DFT results

According to PBE0@PBE, InAlGa2O6 (space group No. 146) (+3% uniaxial strain along [1-100], other dimensions held) has a calculated energy gap of 4.32 eV.
According to DFT-PBE, MoWRu4Co2 (space group No. 187) (+2% biaxial strain in the (0001) plane) has a calculated energy gap of 0.00 eV.
According to r2SCAN+rVV10, TaReSe4 (space group No. 187) (at 2 GPa) has a calculated energy gap of 0.00 eV.
At the DFT-HSE06 level, an atomically thin sheet of HfZrVSe6 (+2% biaxial strain in its plane) shows a calculated energy gap of 0.00 eV.